Relaxed structures from a DFT study of these cases:
- a layer of atomic O on the Ru(10-10) surface; 10.1 O atoms/nm²
- subsurface interstitial O under the Ru(10-10) surface
- inward diffusion of O at the Ru(10-10) surface
- outward diffusion of O at the Ru(10-10) surface
- the transition state for diffusion of O into the Ru(10-10) surface

They can include metastable forms, forms that only their symmetry keeps from distorting, and reference structures, such as a clean host or a free molecule. Many lattices were held, and may come from another functional. Learned potentials proposed many of the starting structures, and made any amorphous part.

A slab (7 O and 60 Ru atoms), relaxed in rev-vdW-DF2 with the first 18 atoms held:
67
Lattice="8.127 0 0 0 8.5463 0 0 0 23.7" pbc="T T F"
Ru 1.355 1.068 5.5
Ru 4.064 1.068 5.5
Ru 6.772 1.068 5.5
Ru 1.355 5.341 5.5
Ru 4.064 5.341 5.5
Ru 6.772 5.341 5.5
Ru 0 3.205 6.282
Ru 2.709 3.205 6.282
Ru 5.418 3.205 6.282
Ru 0 7.478 6.282
Ru 2.709 7.478 6.282
Ru 5.418 7.478 6.282
Ru 0 1.068 7.846
Ru 2.709 1.068 7.846
Ru 5.418 1.068 7.846
Ru 0 5.341 7.846
Ru 2.709 5.341 7.846
Ru 5.418 5.341 7.846
Ru 1.359 3.208 8.597
Ru 4.061 3.204 8.6
Ru 6.772 3.204 8.599
Ru 1.354 7.483 8.592
Ru 4.058 7.48 8.595
Ru 6.772 7.477 8.595
Ru 1.35 1.069 10.184
Ru 4.069 1.073 10.186
Ru 6.774 1.07 10.178
Ru 1.359 5.333 10.174
Ru 4.07 5.341 10.176
Ru 6.776 5.342 10.175
Ru 0.008 7.476 10.949
Ru 5.416 7.473 10.95
Ru 2.712 3.205 10.99
Ru 5.44 3.203 10.986
Ru 8.119 3.205 10.974
Ru 2.712 7.478 10.951
Ru 0.002 1.063 12.537
Ru 5.401 1.071 12.549
Ru 0.003 5.333 12.538
Ru 2.697 1.07 12.562
Ru 2.707 5.345 12.551
Ru 5.41 5.349 12.557
Ru 6.776 7.455 13.216
Ru 1.356 3.173 13.309
Ru 4.059 3.237 13.281
Ru 6.766 3.254 13.316
Ru 1.343 7.452 13.295
Ru 4.058 7.511 13.275
Ru 6.759 0.835 14.836
Ru 4.097 1.066 14.815
Ru 1.408 5.341 14.831
Ru 4.082 5.351 14.846
Ru 1.322 1.094 14.881
Ru 6.788 5.435 14.869
O 6.477 2.703 15.284
Ru 2.695 3.206 15.609
Ru 2.718 7.51 15.587
Ru 5.323 7.45 15.654
Ru 0.1 7.505 15.674
Ru 0.148 3.434 15.878
Ru 5.323 3.712 16.508
O 4.121 2.18 16.567
O 6.83 6.505 16.635
O 1.435 0.11 16.669
O 1.605 4.523 16.678
O 3.981 6.287 16.659
O 7.003 3.83 17.335

A slab (7 O and 60 Ru atoms), relaxed in rev-vdW-DF2 with the first 18 atoms held:
67
Lattice="8.127 0 0 0 8.5463 0 0 0 23.7" pbc="T T F"
Ru 1.355 1.068 5.5
Ru 4.064 1.068 5.5
Ru 6.772 1.068 5.5
Ru 1.355 5.341 5.5
Ru 4.064 5.341 5.5
Ru 6.772 5.341 5.5
Ru 0 3.205 6.282
Ru 2.709 3.205 6.282
Ru 5.418 3.205 6.282
Ru 0 7.478 6.282
Ru 2.709 7.478 6.282
Ru 5.418 7.478 6.282
Ru 0 1.068 7.846
Ru 2.709 1.068 7.846
Ru 5.418 1.068 7.846
Ru 0 5.341 7.846
Ru 2.709 5.341 7.846
Ru 5.418 5.341 7.846
Ru 1.355 3.202 8.615
Ru 4.049 3.199 8.593
Ru 6.787 3.199 8.593
Ru 1.354 7.482 8.612
Ru 4.058 7.479 8.595
Ru 6.778 7.48 8.595
Ru 1.355 1.058 10.206
Ru 4.065 1.051 10.18
Ru 6.771 1.051 10.18
Ru 1.355 5.338 10.203
Ru 4.031 5.357 10.164
Ru 6.805 5.357 10.163
Ru 5.418 3.318 10.78
Ru 5.418 7.414 10.911
Ru 0 3.185 11.001
Ru 2.709 3.186 11
Ru 0.004 7.477 10.98
Ru 2.706 7.478 10.981
Ru 5.419 0.709 12.582
Ru 0.004 1.032 12.597
Ru 2.706 1.033 12.597
O 5.417 2.604 12.559
Ru 0.032 5.346 12.56
Ru 2.677 5.347 12.56
Ru 5.418 5.378 12.597
Ru 1.354 3.143 13.31
Ru 1.356 7.439 13.314
Ru 4.004 7.415 13.376
Ru 6.834 7.416 13.376
Ru 3.915 3.349 13.481
Ru 6.92 3.347 13.479
Ru 1.354 5.336 14.841
Ru 1.356 1.037 14.868
Ru 4.062 1.031 14.891
Ru 6.778 1.03 14.89
Ru 4.06 5.39 14.987
Ru 6.778 5.388 14.987
Ru 2.762 3.237 15.741
Ru 8.075 3.239 15.74
Ru 0.009 7.503 15.693
Ru 2.704 7.502 15.691
Ru 5.423 3.107 15.775
Ru 5.419 7.422 15.788
O 1.354 4.328 16.632
O 1.356 0.122 16.682
O 3.98 1.983 16.682
O 6.863 1.984 16.684
O 3.956 6.344 16.758
O 6.882 6.346 16.758

A slab (7 O and 60 Ru atoms), relaxed in rev-vdW-DF2 with the first 18 atoms held:
67
Lattice="8.127 0 0 0 8.5463 0 0 0 23.7" pbc="T T F"
Ru 1.355 1.068 5.5
Ru 4.064 1.068 5.5
Ru 6.772 1.068 5.5
Ru 1.355 5.341 5.5
Ru 4.064 5.341 5.5
Ru 6.772 5.341 5.5
Ru 0 3.205 6.282
Ru 2.709 3.205 6.282
Ru 5.418 3.205 6.282
Ru 0 7.478 6.282
Ru 2.709 7.478 6.282
Ru 5.418 7.478 6.282
Ru 0 1.068 7.846
Ru 2.709 1.068 7.846
Ru 5.418 1.068 7.846
Ru 0 5.341 7.846
Ru 2.709 5.341 7.846
Ru 5.418 5.341 7.846
Ru 1.355 3.206 8.612
Ru 4.055 3.21 8.597
Ru 6.781 3.21 8.597
Ru 1.354 7.485 8.612
Ru 4.057 7.473 8.592
Ru 6.779 7.472 8.592
Ru 1.355 1.079 10.214
Ru 4.053 1.077 10.159
Ru 6.782 1.077 10.158
Ru 1.355 5.341 10.202
Ru 4.046 5.343 10.179
Ru 6.79 5.343 10.178
Ru 5.418 3.238 10.949
Ru 5.418 7.426 10.924
Ru 2.716 3.216 11.005
Ru 8.121 3.217 11.005
Ru 0.002 7.477 10.995
Ru 2.707 7.477 10.995
Ru 5.418 0.978 12.273
Ru 0.027 1.075 12.579
Ru 2.682 1.075 12.581
Ru 2.715 5.358 12.59
Ru 5.418 5.391 12.582
Ru 8.121 5.359 12.589
Ru 4.05 3.282 13.321
Ru 6.791 3.283 13.317
Ru 1.355 7.466 13.347
Ru 4.058 7.544 13.345
Ru 6.777 7.544 13.345
Ru 1.354 3.182 13.352
O 5.412 1.638 14.032
Ru 1.352 1.065 14.882
Ru 1.354 5.34 14.862
Ru 4.062 5.391 14.895
Ru 6.774 5.392 14.896
Ru 3.951 1.155 15.192
Ru 6.878 1.16 15.19
Ru 8.094 3.35 15.717
Ru 2.739 3.35 15.717
Ru 2.763 7.539 15.704
Ru 8.067 7.543 15.699
Ru 5.418 7.39 15.803
Ru 5.408 3.195 15.974
O 1.352 0.047 16.679
O 1.354 4.448 16.702
O 3.956 6.297 16.701
O 6.879 6.297 16.701
O 3.875 2.203 16.922
O 6.951 2.21 16.918
